{"compound": "Hf2TiS5Se", "system": "sheet", "method": "LAK", "electron affinity [eV]": 5.43}
{"compound": "SrRhAl4Si2 (strontium rhodium aluminum silicide)", "space_group": "P4/mmm", "system": "silver substituting for rhodium, 12.5% Ag", "method": "DFT-HSE06", "density of states within about 0.4 eV of the Fermi level [states/eV per atom]": 0.195}